DFT results

DFT-r2SCAN run on rhombohedral Sc8C3N (R-3m) finished: density = 3.30 g/cm³, energy above competing phases = -1 meV/atom, cohesive energy = 5.79 eV/atom, states at Fermi level = 0.41 per eV per atom
DFT-PBEsol run on CuGe2As3 (Cc) finished: density = 5.50 g/cm³, energy above competing phases = 12 meV/atom, states at Fermi level = 0.06 per eV per atom
r²SCAN+rVV10 run on orthorhombic TlAgSe (Pnma) finished: density = 8.99 g/cm³, energy above competing phases = -17 meV/atom, cohesive energy = 3.05 eV/atom [measured: density = 8.93 g/cm³ (TiNiSi type, X-ray diffraction)]
DFT-HSE06 run on tetragonal CuMg30AlO32 (P4/mmm) finished: density = 3.73 g/cm³, energy above competing phases = 22 meV/atom